DD-r2SCAN gives a hafnium-on-silicon substitution complexed with a magnesium-on-silicon substitution (HfSi–MgSi) in β-Si3N4 (lowest-energy configuration for each charge state) (remark: not checked against measurements) a lowest principal value of the elastic dipole (positive if it expands the crystal) (charge -2, Fermi level at the valence band top) of 21.0 eV, a middle principal value of the elastic dipole (positive if it expands the crystal) (charge -2, Fermi level at the valence band top) of 37.2 eV and a highest principal value of the elastic dipole (positive if it expands the crystal) (charge -2, Fermi level at the valence band top) of 47.2 eV.
HSE predicts that a nitrogen-on-oxygen substitution complexed with a scandium-on-zirconium substitution (NO–ScZr) in m-ZrO2 (lowest-energy configuration for each charge state) (remark: the supercell may bias an open shell's anisotropy; not checked against measurements) has a lowest principal value of the elastic dipole (positive if it expands the crystal) (charge +1, Fermi level at the valence band top) of -0.8 eV, a middle principal value of the elastic dipole (positive if it expands the crystal) (charge +1, Fermi level at the valence band top) of -0.1 eV and a highest principal value of the elastic dipole (positive if it expands the crystal) (charge +1, Fermi level at the valence band top) of 6.3 eV.
HSEsol predicts that a calcium-on-gallium substitution complexed with a germanium-on-gallium substitution (CaGa–GeGa) in monoclinic Ga2O3 (lowest-energy configuration for each charge state) (remark: not checked against measurements) has a lowest principal value of the elastic dipole (positive if it expands the crystal) (charge 0) of 10.5 eV, a middle principal value of the elastic dipole (positive if it expands the crystal) (charge 0) of 12.7 eV and a highest principal value of the elastic dipole (positive if it expands the crystal) (charge 0) of 15.6 eV.
r²SCAN predicts that a silicon vacancy defect complexed with fluorine in an interstitial position (Vac(Si)–F(i)) in 4H-SiC (lowest-energy configuration for each charge state) (remark: the spin is unsure; not checked against measurements) has a lowest principal value of the elastic dipole (positive if it expands the crystal) (charge 0) of 8.8 eV, a middle principal value of the elastic dipole (positive if it expands the crystal) (charge 0) of 8.8 eV and a highest principal value of the elastic dipole (positive if it expands the crystal) (charge 0) of 12.9 eV.
r²SCAN predicts that Au on Si's site next to Sn on Si's site in diamond cubic Si (Fd-3m) (in its lowest form at each charge) (remark: the spin is unsure) has a lowest principal value of the elastic dipole (positive if it expands the crystal) (charge 0) of -0.2 eV, a middle principal value of the elastic dipole (positive if it expands the crystal) (charge 0) of 8.7 eV and a highest principal value of the elastic dipole (positive if it expands the crystal) (charge 0) of 16.7 eV.
DD-r2SCAN predicts that an oxygen-on-fluorine substitution complexed with an yttrium-on-calcium substitution (OF–YCa) in CaF2 (Fm-3m) (lowest-energy configuration for each charge state) (remark: the supercell may bias an open shell's anisotropy; not checked against measurements) has a lowest principal value of the elastic dipole (positive if it expands the crystal) (charge +1, Fermi level at the valence band top) of -0.7 eV, a middle principal value of the elastic dipole (positive if it expands the crystal) (charge +1, Fermi level at the valence band top) of 2.2 eV and a highest principal value of the elastic dipole (positive if it expands the crystal) (charge +1, Fermi level at the valence band top) of 2.8 eV.
HSE predicts that a gallium-on-arsenic antisite defect complexed with an oxygen-on-arsenic substitution (GaAs–OAs) in GaAs (lowest-energy configuration for each charge state) has a lowest principal value of the elastic dipole (positive if it expands the crystal) (charge 0) of -10.9 eV, a middle principal value of the elastic dipole (positive if it expands the crystal) (charge 0) of -7.4 eV and a highest principal value of the elastic dipole (positive if it expands the crystal) (charge 0) of 6.4 eV.
r²SCAN gives a nitrogen-on-oxygen substitution complexed with a scandium vacancy defect (NO–VSc) in cubic Sc2O3 (Ia-3) (lowest-energy configuration for each charge state) (remark: not checked against measurements) a lowest principal value of the elastic dipole (positive if it expands the crystal) (charge +4, Fermi level at the valence band top) of 6.8 eV, a middle principal value of the elastic dipole (positive if it expands the crystal) (charge +4, Fermi level at the valence band top) of 12.7 eV and a highest principal value of the elastic dipole (positive if it expands the crystal) (charge +4, Fermi level at the valence band top) of 18.9 eV.
DD-r2SCAN gives F on O's site next to Hf on Al's site in theta-Al2O3 (C2/m) (in its lowest form at each charge) (remark: the supercell may bias an open shell's anisotropy; not checked against measurements) a lowest principal value of the elastic dipole (positive if it expands the crystal) (charge -1, Fermi level at the valence band top) of 16.9 eV, a middle principal value of the elastic dipole (positive if it expands the crystal) (charge -1, Fermi level at the valence band top) of 22.0 eV and a highest principal value of the elastic dipole (positive if it expands the crystal) (charge -1, Fermi level at the valence band top) of 23.0 eV.
DD-r2SCAN gives Hf on Al's site next to Si on Al's site in wurtzite AlN (P63mc) (in its lowest form at each charge) (remark: not checked against measurements) a lowest principal value of the elastic dipole (positive if it expands the crystal) (charge 0) of 7.8 eV, a middle principal value of the elastic dipole (positive if it expands the crystal) (charge 0) of 10.6 eV and a highest principal value of the elastic dipole (positive if it expands the crystal) (charge 0) of 13.8 eV.
r²SCAN gives an aluminum-on-silicon substitution complexed with a nitrogen-on-oxygen antisite defect (AlSi–NO) in sinoite (Si2N2O) (lowest-energy configuration for each charge state) (remark: the supercell may bias an open shell's anisotropy; not checked against measurements) a lowest principal value of the elastic dipole (positive if it expands the crystal) (charge 0) of 7.3 eV, a middle principal value of the elastic dipole (positive if it expands the crystal) (charge 0) of 8.7 eV and a highest principal value of the elastic dipole (positive if it expands the crystal) (charge 0) of 9.9 eV.
r²SCAN predicts that a palladium-on-germanium substitution (PdGe) in tetragonal GeO2 (lowest-energy configuration for each charge state) (remark: not checked against measurements) has a lowest principal value of the elastic dipole (positive if it expands the crystal) (charge 0) of 4.7 eV, a middle principal value of the elastic dipole (positive if it expands the crystal) (charge 0) of 5.5 eV and a highest principal value of the elastic dipole (positive if it expands the crystal) (charge 0) of 10.5 eV.
DD-r2SCAN predicts that a manganese-on-gallium substitution complexed with a sulfur-on-nitrogen substitution (MnGa–SN) in GaN (lowest-energy configuration for each charge state) (remark: the pair may not be bound; not checked against measurements) has a lowest principal value of the elastic dipole (positive if it expands the crystal) (charge +2, Fermi level at the valence band top) of 7.1 eV, a middle principal value of the elastic dipole (positive if it expands the crystal) (charge +2, Fermi level at the valence band top) of 16.4 eV and a highest principal value of the elastic dipole (positive if it expands the crystal) (charge +2, Fermi level at the valence band top) of 23.5 eV.
r²SCAN predicts that an oxygen-on-phosphorus substitution complexed with a silicon-on-indium substitution (OP–SiIn) in InP (lowest-energy configuration for each charge state) has a lowest principal value of the elastic dipole (positive if it expands the crystal) (charge +2, Fermi level at the valence band top) of -10.7 eV, a middle principal value of the elastic dipole (positive if it expands the crystal) (charge +2, Fermi level at the valence band top) of -3.4 eV and a highest principal value of the elastic dipole (positive if it expands the crystal) (charge +2, Fermi level at the valence band top) of -1.5 eV.
HSEsol gives a gallium-on-silicon substitution complexed with hydrogen in an interstitial position (Ga(Si)–H(i)) in α-quartz SiO2 (P3_221) (lowest-energy configuration for each charge state) (remark: the pair may not be bound; not checked against measurements) a lowest principal value of the elastic dipole (positive if it expands the crystal) (charge -2, Fermi level at the valence band top) of 1.1 eV, a middle principal value of the elastic dipole (positive if it expands the crystal) (charge -2, Fermi level at the valence band top) of 3.9 eV and a highest principal value of the elastic dipole (positive if it expands the crystal) (charge -2, Fermi level at the valence band top) of 7.0 eV.
r²SCAN gives a fluorine-on-oxygen substitution complexed with a scandium-on-magnesium substitution (FO–ScMg) in MgO (lowest-energy configuration for each charge state) (remark: the pair may not be bound; not checked against measurements) a lowest principal value of the elastic dipole (positive if it expands the crystal) (charge +2, Fermi level at the valence band top) of 8.9 eV, a middle principal value of the elastic dipole (positive if it expands the crystal) (charge +2, Fermi level at the valence band top) of 9.0 eV and a highest principal value of the elastic dipole (positive if it expands the crystal) (charge +2, Fermi level at the valence band top) of 9.0 eV.
r²SCAN gives interstitial Au in ZrSiO4 (I41/amd) (in the lowest form on its migration path) (remark: not checked against measurements) a lowest principal value of the elastic dipole (positive if it expands the crystal) (charge +1, Fermi level at the valence band top) of 12.4 eV, a middle principal value of the elastic dipole (positive if it expands the crystal) (charge +1, Fermi level at the valence band top) of 20.4 eV and a highest principal value of the elastic dipole (positive if it expands the crystal) (charge +1, Fermi level at the valence band top) of 24.5 eV.
DD-r2SCAN predicts that an indium-on-hafnium substitution complexed with a magnesium-on-hafnium substitution (InHf–MgHf) in m-HfO2 (lowest-energy configuration for each charge state) (remark: the pair may not be bound; not checked against measurements) has a lowest principal value of the elastic dipole (positive if it expands the crystal) (charge -3, Fermi level at the valence band top) of 1.1 eV, a middle principal value of the elastic dipole (positive if it expands the crystal) (charge -3, Fermi level at the valence band top) of 5.8 eV and a highest principal value of the elastic dipole (positive if it expands the crystal) (charge -3, Fermi level at the valence band top) of 17.6 eV.
GGA-PBEsol gives interstitial Pd in rhombohedral LaAlO3 (R-3c) (in the lowest form on its migration path) (remark: rough, as the host's stress is far from linear; depends on the cell's size; not checked against measurements) a lowest principal value of the elastic dipole (positive if it expands the crystal) (charge +2, Fermi level at the valence band top) of 18.2 eV, a middle principal value of the elastic dipole (positive if it expands the crystal) (charge +2, Fermi level at the valence band top) of 22.7 eV and a highest principal value of the elastic dipole (positive if it expands the crystal) (charge +2, Fermi level at the valence band top) of 37.0 eV.
HSE predicts that Cl on Se's site next to In on Zn's site in zinc-blende ZnSe (F-43m) (in its lowest form at each charge) (remark: not checked against measurements) has a lowest principal value of the elastic dipole (positive if it expands the crystal) (charge 0) of -0.5 eV, a middle principal value of the elastic dipole (positive if it expands the crystal) (charge 0) of 6.6 eV and a highest principal value of the elastic dipole (positive if it expands the crystal) (charge 0) of 8.4 eV.
HSE predicts that a substitutional mercury atom (HgGe) in Ge (lowest-energy configuration for each charge state) has a lowest principal value of the elastic dipole (positive if it expands the crystal) (charge -1, Fermi level at the valence band top) of -0.1 eV, a middle principal value of the elastic dipole (positive if it expands the crystal) (charge -1, Fermi level at the valence band top) of 7.4 eV and a highest principal value of the elastic dipole (positive if it expands the crystal) (charge -1, Fermi level at the valence band top) of 7.4 eV.
HSEsol predicts that a magnesium-on-boron substitution (MgB) in BN (F-43m) (lowest-energy configuration for each charge state) (remark: not checked against measurements) has a lowest principal value of the elastic dipole (positive if it expands the crystal) (charge 0) of 21.5 eV, a middle principal value of the elastic dipole (positive if it expands the crystal) (charge 0) of 26.9 eV and a highest principal value of the elastic dipole (positive if it expands the crystal) (charge 0) of 26.9 eV.
DD-r2SCAN predicts that an aluminum-on-yttrium substitution complexed with a nitrogen-on-oxygen substitution (AlY–NO) in cubic Y2O3 (Ia-3) (lowest-energy configuration for each charge state) (remark: the supercell may bias an open shell's anisotropy; not checked against measurements) has a lowest principal value of the elastic dipole (positive if it expands the crystal) (charge +2, Fermi level at the valence band top) of -11.8 eV, a middle principal value of the elastic dipole (positive if it expands the crystal) (charge +2, Fermi level at the valence band top) of -3.6 eV and a highest principal value of the elastic dipole (positive if it expands the crystal) (charge +2, Fermi level at the valence band top) of 3.1 eV.
r²SCAN predicts that an aluminum-on-silicon substitution complexed with an oxygen vacancy defect (AlSi–VO) in HfSiO4 (I4_1/amd) (lowest-energy configuration for each charge state) (remark: the pair may not be bound; not checked against measurements) has a lowest principal value of the elastic dipole (positive if it expands the crystal) (charge -1, Fermi level at the valence band top) of -2.3 eV, a middle principal value of the elastic dipole (positive if it expands the crystal) (charge -1, Fermi level at the valence band top) of 1.6 eV and a highest principal value of the elastic dipole (positive if it expands the crystal) (charge -1, Fermi level at the valence band top) of 5.7 eV.
r²SCAN gives an arsenic-on-phosphorus substitution complexed with a phosphorus vacancy defect (AsP–VP) in GaP (minimum-energy geometry along the jump path) (remark: a rival form or path lies close; not checked against measurements) a lowest principal value of the elastic dipole (positive if it expands the crystal) (charge -1, Fermi level at the valence band top) of -14.2 eV, a middle principal value of the elastic dipole (positive if it expands the crystal) (charge -1, Fermi level at the valence band top) of -14.0 eV and a highest principal value of the elastic dipole (positive if it expands the crystal) (charge -1, Fermi level at the valence band top) of 1.8 eV.